{"formula": "Au5AgSb", "sg": "P4/mmm", "case": "V_{Sb}⁰ center, supercell of 28 atoms", "xc": "LDA", "density of states within about 0.4 eV of the Fermi level [states/eV per atom]": 0.363}
{"formula": "MoN", "sg": "P3m1", "case": "La_{Mo} center, 1 in every 18 substituted", "xc": "GGA-PBEsol", "substitution energy [eV]": 1.29}
{"formula": "MgVO3", "sg": "Cmcm", "case": "Ni_{V} center, 1 in every 6 substituted", "xc": "r²SCAN", "lattice constant a [Å]": 5.250, "lattice constant b [Å]": 10.09, "lattice constant c [Å]": 5.228, "mean distance from the doped site to its nearest neighbour [Å]": 1.739, "change in volume per atom [%]": -0.098}
{"formula": "Heusler TiPd2Sn", "sg": "Fm-3m", "xc": "TM", "remark": "doubtful: it includes the strain energy of another functional's geometry", "formation energy [eV per atom]": -0.68}